Calculated properties

When Be3Mn4Si3O12S (P-43n) is calculated with B3LYP, the spin moment of Mn is 4.10 μB. When rock-salt BrRb is calculated with revPBE+D3, the electronic permittivity is 2.45. When it is measured, the electronic permittivity is 2.4 (rock salt).